| Compound | Space group | Case | Theory | Result |
|---|---|---|---|---|
| Al3Ti | I4/mmm | (114) surface plane | r2SCAN | γ_surf 1.76 J/m2 |
| ScYNa2SeS3 | R3m | - | Meep, on r²SCAN with the gap of HSE06 | wire-grid ER (193 nm) 47.8 dB; wire-grid pass-axis transmission (193 nm) 28 % |